La3As5O12 (space group I-43m) by DFT (r2SCAN) → electrons per atom (filled shells, As 4p) 1.7, band centre from the valence band top (filled shells, As 4p) -3.86 eV, electrons per atom (filled shells, O 2p) 4.8, band centre from the valence band top (filled shells, O 2p) -3.12 eV
VRh (space group Cmmm) by DFT (r2SCAN) → electrons per atom (filled shells, V 3d) 3.8, band centre from the Fermi level (filled shells, V 3d) -2.28 eV, electrons per atom (filled shells, Rh 4d) 8.2, band centre from the Fermi level (filled shells, Rh 4d) -3.53 eV